CsAlBr4 in Pnma, (100) surface, 12.6 Å film by r²SCAN → E_vac − E_CBM 2.05 eV